First-principles data

Ga9 Ge1 La4 (Amm2, no. 38), species: Ge by r²SCAN → energy liberated on absorbing solid Ge 0.12 eV per Ge atom, weight gain in the first step of germanium uptake 2.9 %